First-principles data

formula & system & functional & remark & result \\
\hline
amorphous GeSe & reaction Ge-Se + H2O → Ge-OH + H-Se of one molecule with one Ge-Se bond, at one 2.4 Å bond picked for a low product, with the attacked Ge bonded to 4 Se, and the leaving Se to 2 Ge at an angle of 94° to the bond & rev-vdW-DF2 on r2SCAN+rVV10 geometries & the same calculation in r2SCAN+rVV10 missed its lab check on reaction energies; a learned potential made the glass & reaction energy ΔE referenced to the isolated molecule and the bare glass, negative if favorable 0.03 eV \\
H-terminated Si(100)-(2×1) (one H per dimer atom) & etch step (*Si)2(*SiH)SiH + H(g) → (*Si)2SiH2 + *SiH (H• breaking the Si-Si dimer bond; doped with P; P in place of a subsurface Si, two bonds from the site), cell area 1.18 nm² & r2SCAN+rVV10 & not checked against measurements; a state is metallic, and so sensitive to the k-mesh; for very heavy doping, and the dopant's effect is uncertain by about 0.1 eV & E(product) − E(separated reactants) -1.84 eV \\
GaAs (110) surface, otherwise clean & reaction H* + H* → H2(g) (recombinative desorption) at two bonded surface atoms (Ga-H and P-H), 1.35 nm² supercell & ωB97M-V//r2SCAN+rVV10 & not checked against measurements & reaction energy ΔE$_r$ to the isolated products 0.56 eV; reaction energy to the adsorbed products, before desorption 0.44 eV; desorption energy of the gas-phase product 0.12 eV \\
otherwise clean Si$_{0.5}$Ge$_{0.5}$(001)-(2×1) coherently strained to Si (−2.0% strain) & reaction SiH2CH3* → SiH2* + CH3* (decomposition of an adsorbed fragment; the group's CH3 moves to a surface Si atom that is two bonds from its site, and its Si atom bonds to a surface Ge atom that is two bonds from its site) at the two atoms of one dimer (Si-SiH2CH3 and Si-H), 2.36 nm² supercell & r2SCAN+rVV10 & not checked against measurements; a state with two lone dangling bonds may have a lower, spin-polarized form; one random arrangement of the alloy; the reference surface relaxed to a lower form & reaction energy (negative = exothermic) -0.14 eV \\
reaction HCOOH* → HCO* + OH* on Ir(111) precovered with 1.9 (MeCp) per nm² & supercell area of 1.61 nm² & optB88-vdW//rev-vdW-DF2 & not checked against measurements & reaction energy at infinite separation of the adsorbed species -0.02 eV \\
H-terminated Ge(100)-(2×1) (one H per dimer atom) & etch step (*Ge)GeF3 + HF(g) + NH3(g) → *GeH + GeF4(g) + NH3(g) (HF breaking the last Ge-Ge back bond, with NH3 as the proton's relay; once the site has reacted with 2 HF), cell area 1.28 nm² & HSE06-D3(BJ)//r2SCAN+rVV10 & not checked against measurements; may include the relief of strain in an etched pit & reaction energy from separated reactants to separated products 0.54 eV; reaction energy from separated reactants to adsorbed products -0.06 eV; energy cost of releasing both volatile products from the surface into the gas phase 0.59 eV \\
silicon (amorphous, hydrogenated, 10 at.% H, cell formula H$_{12}$Si$_{108}$) & reaction Si-Si + HBr → Si-Br + H-Si of one molecule with one Si-Si bond, one Si–Si bond (2.43 Å) chosen for a low-lying TS, with 4 Si around the attacked atom and 4 Si around the leaving atom, whose other bonds lie at 94°, 104° and 126° to it & r2SCAN on r2SCAN+rVV10 geometries & the same calculation in r2SCAN+rVV10 missed its lab check on reaction energies; a learned potential made the glass; other bonds change too; some cells of the glass have a lower form & reaction energy ΔE referenced to the isolated molecule and the bare glass, negative if favorable -0.20 eV \\
Hf$_2$Si$_2$O$_5$N$_2$ in non-crystalline form & reaction Hf-N + H2 → Hf-H + H-N of one molecule with one Hf-N bond, lowest among the bonds of this kind examined & PBE0-D3(BJ) on r2SCAN+rVV10 geometries & the same calculation in r2SCAN+rVV10 missed its lab check on reaction energies; a learned potential made the glass; the search is unsure in glasses with a metal; the attacked bond doesn't fully break & reaction energy ΔE referenced to the isolated molecule and the bare glass, negative if favorable -0.71 eV \\
otherwise H-terminated 3C-SiC(001)-(2×1) surface & reaction SiH2(g) → SiH2* (addition to dangling bonds; one Si atom bonds to the bare site) at a bare Si atom, H bonded to a neighbouring Si, A = 1.52 nm² per cell & rev-vdW-DF2//r2SCAN+rVV10 & not checked against measurements; a structure isn't fully relaxed & energy of the product relative to the separated reactants -2.45 eV \\
the reaction Si(CH3)(N(C(CH3)(NCH3))(CH3))* → Me-amd* + SiCH3* on Co(0001) & Me-amd: N,N'-dimethylacetamidinate & RPBE//rev-vdW-DF2 & not checked against measurements & reaction energy at infinite separation of the adsorbed species -0.19 eV \\
H elimination from adsorbed cyclo[C(CH$_3$)(NCH$_3$)N(CH$_3$)SiH] to cyclo[C(CH$_3$)(NCH$_3$)N(CH$_3$)Si]* and H* on the NiSi(010) surface terminated by both Ni and Si (axes b < a < c) & - & rev-vdW-DF2 & not checked against measurements; a bond is so stretched that an adsorbate may be little more than its pieces & reaction energy at infinite separation of the adsorbed species -0.17 eV \\
HCOOH* → COOH* + H* on Ru(0001) with 3.1 Me-amd per nm² & 1.59 nm² cell, Me-amd: N,N'-dimethylacetamidinate & r2SCAN+rVV10//rev-vdW-DF2 & not checked against measurements & reaction energy at infinite separation of the adsorbed species -1.12 eV \\